Calculated properties

We ran r²SCAN on ordered Mg<sub>0.5</sub>Zn<sub>0.5</sub>SiO<sub>3</sub> (R3, no. 146) (at a pressure of 6 GPa) and found that its unit cell dimension a is 4.707 Å, its cell parameter along the c axis is 13.51 Å, its density is 4.650 g/cm^3, its mean nearest-neighbor separation is 1.798 Å and its average Si-site bond length (6 nearest neighbors) is 1.784 Å.
We ran r²SCAN on Ag5SnPbO6 (P312) and found that its unit cell dimension a is 5.853 Å, its cell parameter along the c axis is 6.437 Å, its density is 8.359 g/cm^3, its mean nearest-neighbor separation is 2.156 Å, its shortest Sn–neighbor distance in the first coordination shell is 2.101 Å and its maximum first-shell bond length around tin is 2.101 Å.
We ran PBEsol on CuCo (P-6m2, no. 187) and found that its unit cell dimension a is 2.460 Å, its cell parameter along the c axis is 4.170 Å, its density is 9.310 g/cm^3, its mean nearest-neighbor separation is 2.460 Å, its shortest Cu–neighbor distance in the first coordination shell is 2.460 Å and its maximum first-shell bond length around copper is 2.523 Å.
We ran PBEsol on GeSi<sub>5</sub> (I-4m2, no. 119) (at a pressure of 4 GPa) and found that its unit cell dimension a is 3.817 Å, its cell parameter along the c axis is 16.16 Å, its density is 3.004 g/cm^3, its mean nearest-neighbor separation is 2.330 Å, its shortest Ge–neighbor distance in the first coordination shell is 2.356 Å and its maximum first-shell bond length around germanium is 2.356 Å.